DFT results

* hexagonal ErScO3 (P63cm), temperature: 300: DFT (r2SCAN) phonon thermal conductivity κ_ph in the direction where it is highest, from the Boltzmann equation with r2SCAN at 300 K 10.88 W m⁻¹ K⁻¹, κ_L (avg., isotopically pure, 300 K, r2SCAN-BTE) 10.51 W m⁻¹ K⁻¹, four-phonon contribution to the total scattering rate of heat-carrying phonons at 300 K (BTE, r2SCAN) 4 %, phonon MFP at 50% of cumulative κ_L at 300 K from the Boltzmann transport equation with r2SCAN 87.5 nm
* cubic RbMgScF6 (F-43m), temperature: 300: DFT (r2SCAN) phonon thermal conductivity κ_ph in the direction where it is highest, from the Boltzmann equation with r2SCAN at 300 K 4.46 W m⁻¹ K⁻¹, lowest directional κ_L at 300 K (r2SCAN, phonon BTE) 4.46 W m⁻¹ K⁻¹, ratio of largest to smallest principal lattice thermal conductivity at 300 K from the phonon Boltzmann equation at the r²SCAN level 1.00, κ_L (avg., isotopically pure, 300 K, r2SCAN-BTE) 4.49 W m⁻¹ K⁻¹, mean relative phonon linewidth at 300 K (BTE, r2SCAN) 2.3 %, phonon MFP at 50% of cumulative κ_L at 300 K from the Boltzmann transport equation with r2SCAN 7.1 nm
* tetragonal LiBiF4 (I41/a), temperature: 300: DFT (r2SCAN) phonon thermal conductivity κ_ph in the direction where it is highest, from the Boltzmann equation with r2SCAN at 300 K 2.33 W m⁻¹ K⁻¹, lowest directional κ_L at 300 K (r2SCAN, phonon BTE) 1.95 W m⁻¹ K⁻¹, ratio of largest to smallest principal lattice thermal conductivity at 300 K from the phonon Boltzmann equation at the r²SCAN level 1.20, κ_L (avg., isotopically pure, 300 K, r2SCAN-BTE) 2.08 W m⁻¹ K⁻¹, mode-averaged phonon linewidth normalized by frequency at 300 K with the r2SCAN meta-GGA 6.5 %, off-diagonal share of κ_lat at 300 K with the r2SCAN meta-GGA 27 %
* Rb2Pt3Se4 (Fmmm), temperature: 300: r²SCAN+rVV10 phonon thermal conductivity κ_ph in the direction where it is highest, from the Boltzmann equation with r2SCAN at 300 K 2.04 W m⁻¹ K⁻¹, lowest directional κ_L at 300 K (r2SCAN, phonon BTE) 0.55 W m⁻¹ K⁻¹, ratio of largest to smallest principal lattice thermal conductivity at 300 K from the phonon Boltzmann equation at the r²SCAN level 3.73, κ_L (avg., isotopically pure, 300 K, r2SCAN-BTE) 1.52 W m⁻¹ K⁻¹, mean relative phonon linewidth at 300 K (dispersion-corrected r2SCAN) 1.7 %, wave-like tunneling fraction of the lattice thermal conductivity at 300 K from r2SCAN with van der Waals corrections 6 %